First-principles data

When Cs₂CaGeCl₆ (Fm3̄m, no. 225) is calculated with r2SCAN meta-GGA, the computed band gap is 4.12 eV.
We ran HSE06 hybrid DFT on La23TcO24(SO)(O2)11 (Pm) and found that its computed band gap is 2.54 eV.
We ran HSE06 hybrid DFT on CmAs23Te12Se24 (Cm) and found that its computed band gap is 1.15 eV.
We ran HSE06 hybrid DFT on KY₃H₂F₈ (F4̄3m, no. 216) and found that its computed band gap is 6.62 eV.
When PbO₂ (I4/m, no. 87) is calculated with HSE06 hybrid DFT, the computed band gap is 1.48 eV. In experiments on PbO2 (β, P42/mnm), the optical gap is 1.7 eV.
We ran HSE06 hybrid DFT on NaGeNbO₅ (P2₁/c, no. 14) and found that its computed band gap is 4.88 eV.
We ran HSE06 hybrid DFT on Na₂Si₂O₅ (Cmme, no. 67) and found that its computed band gap is 5.87 eV.
When Cu₂HgSiTe₂Se₂ (C2, no. 5) is calculated with HSE06 hybrid DFT, the computed band gap is 0.84 eV.
We ran r2SCAN meta-GGA on Sr4Ru2TaWO12 (P-1) and found that its computed band gap is 0.00 eV.
We ran r2SCAN meta-GGA on Zr₂CuN (P6₃/mmc, no. 194) and found that its computed band gap is 0.00 eV.
When MnBe₂P₂ (P4₂/nmc, no. 137) is calculated with HSE06 hybrid DFT, the computed band gap is 1.49 eV.
When NaMg₂GaTe₄ (Pc, no. 7) is calculated with HSE06 hybrid DFT, the computed band gap is 2.37 eV.
When CuAlBPN4 (I-4) is calculated with DD-r2SCANH with spin-orbit coupling, the computed band gap is 4.03 eV.
We ran HSE06 hybrid DFT on BaSrSF2 (Amm2) and found that its computed band gap is 4.15 eV.
When Li₄Zn₂GaNbS₈ (P4̄2m, no. 111) is calculated with HSE06 hybrid DFT, the computed band gap is 0.39 eV.
We ran r2SCAN meta-GGA on ZnGa5HfN7 (P1) and found that its computed band gap is 2.38 eV.